Simulation summary

Within HSE, B(C)–N(C) in 3C-carborundum is found to have a μ_spin(q = +1) of 1 μ_B and a μ_spin(q = 0) of 0 μ_B.
Within HSE, Ba(Hf)–Mg(Hf) in baddeleyite-type hafnium dioxide is found to have a metastable trap level Et − Ev (3-/4-) of 2.64 eV and a metastable trap depth Ec − Et (3-/4-) of 3.05 eV.
H hopping between interstitial positions in tungsten(IV) sulfide (bulk 2H, singly negative) was studied in RPA+ on r2SCAN's orbitals (remark: r2SCAN's barrier changed by -0.10 eV from the smaller supercell to the larger, so it may not be converged in the cell's size; this method missed its lab check), where its E_mig (within the (0 0 1) plane) equals 0.47 eV.
The (0001) surface of BiGeTe3 (space group P-31m) (ending in 3 Te over Ge, from the bulk band edges) was studied in HSE, where its IP equals 5.10 eV.
Within r²SCAN, hexagonal B1 Ca1 Ni4(0001) surface (space group No. 191) (terminated by 3 Ni over CaB2 and, on the other side, terminated by CaNi2 over 3 Ni) is found to have a mean specific surface energy of 1.91 J/m2 and a directionally averaged mean tensile surface stress f of 0.9 N/m.
Within r²SCAN, orthorhombic Al7 Ca1 Cu5(010) surface (space group No. 44) (terminated by half a layer of Al over Al and 4 Cu) is found to have an E_vac − EF of 4.49 eV.
Within r²SCAN, the (111) surface of Gd3ScO (space group Pm-3m) (ending in half a plane of O over Gd3Sc) is found to have a Δz of surface O (positive away from the slab center) of -1.64 Å.
Within r2SCAN with HSE06 band edges, N(O) in monoclinic Hf3 O8 Sr2 (space group No. 12) (4i, frac. coords. 0.1 0 0.41, growth conditions minimizing the defect's E_form) is found to have a ΔHf (EF = E_VBM + Eg/2) of 1.32 eV.
V(S) in cubic Ag7 P1 S6 (space group No. 198) (Wyckoff site 4a, (x, y, z) = (0.97, 0.97, 0.97), atomic chemical potentials minimizing the defect formation energy) was studied in r2SCAN with HSE06 band edges, where its ΔHf (EF = E_VBM + Eg/2) equals 0.78 eV.
orthorhombic Al4 Ir1 Ni1 Sc2(100) surface (space group No. 38) (terminated by half a layer of Al over ScNi and, on the other side, terminated by half a layer of Al over Al and ScIr) was studied in r²SCAN, where its mean specific surface energy equals 1.95 J/m2 and its directionally averaged mean tensile surface stress f equals 1.2 N/m.
rhombohedral C1 N3 Ti4(01-18) surface (space group No. 166) (terminated by C1 N3 Ti4 over C1 N3 Ti4) was studied in r²SCAN, where its isotropic part of the surface stress tensor (positive for tension) equals 4.0 N/m.
trigonal Cr1 S1 Se1 (space group No. 164) was studied in r2SCAN+rVV10, where its enthalpy of formation equals -0.61 eV/atom.